Computed values

When Ge3Sn2C3 (P3m1) (+3.6% uniaxial strain along [0001], other dimensions held) is calculated with LDA, the density of states within about 0.2 eV of the Fermi energy is 0.325 states/eV per atom.